{"compound": "isolated system of one neutral germanium atom and one neutral barium atom", "system": "head-on impact, CM-frame energies, lowest electronic state obtained", "method": "scalar-relativistic MP2", "remark": "not checked against measurements", "distance of closest approach (at 1 eV) [Å]": 2.163, "distance of closest approach (at 3 eV) [Å]": 2.004, "distance of closest approach (at 10 eV) [Å]": 1.758, "distance of closest approach (at 30 eV) [Å]": 1.492, "distance of closest approach (at 100 eV) [Å]": 1.181, "distance of closest approach (at 300 eV) [Å]": 0.913}
{"compound": "isolated system of one neutral neon atom and one neutral lead atom", "system": "head-on impact, CM-frame energies, lowest electronic state obtained", "method": "scalar-relativistic MP2", "remark": "not checked against measurements", "distance of closest approach (at 300 eV) [Å]": 0.770, "distance of closest approach (at 1000 eV) [Å]": 0.540, "distance of closest approach (at 3000 eV) [Å]": 0.3689}